Simulation summary

rhombohedral CoRhCl<sub>6</sub> (space group R-3), pressure: 6 GPa
functional: r2SCAN+SOC
remark: doubtful: the run may have ended in a false, metastable or unconverged electronic or spin state
magnetization M: 0.5 Bohr magnetons per atom